At the r2SCAN level, MoHf2Ta2P5 (space group P-6m2) (fixed Ta2Nb2MoP5 cell) shows a mean distance to the closest neighbouring atom of 2.494 Å and an average nearest-neighbor distance at the 6-coordinate Hf site of 2.583 Å.
At the LDA level, SrCu2O2 (space group I41/amd) (+1.6% uniaxial strain along [110]) shows an energy difference ΔE with respect to the unstrained lattice of 0.696 meV/atom and a σ (uniaxial, tension positive) of 1.030 GPa.
According to HSE06, layered NbLiO2 (uniaxial strain ∥ [11-20]: +2%) has a calculated band gap of 2.17 eV.
At the PBEsol level, Cu2PtCa (space group R3m) shows a lowest ω_opt(Γ) (< 0 if imaginary) of 76.43 cm⁻¹.
At the PBEsol level, ordered Sr1.5Ca0.5Cu (space group P4/mmm) shows a lowest ω_opt(Γ) (< 0 if imaginary) of 42.96 cm⁻¹, a phonon-induced electrical resistivity parallel to the basal plane at room temperature of 32.11 micro-ohm cm, a ρ_c (phonon-limited, 300 K) of 26.52 micro-ohm cm, a λ of 0.322 and a mean free path l_e of conduction electrons at room temperature of 6.369 nm.
According to r²SCAN+D3(BJ), AlGaSnI6 (space group R3) (+1% uniaxial strain along [1-100]) has a length of lattice vector c of 23.38 Å, a ρ of 4.372 g/cm^3, a mean distance to the closest neighbouring atom of 2.628 Å, a smallest first-neighbour distance of iodine of 2.559 Å, a longest I–X distance (X = first-shell neighbor) of 2.667 Å and an avg. transverse strain ε_T of -0.199 %.
At the r2SCAN level, GaMg2Ge (space group Amm2) shows a formation enthalpy of -0.19 eV per atom.
According to PBEsol, ordered In0.5Ga0.5Sb0.5As0.5 (space group Pmc2_1) has a volume of 28.3 A^3/atom.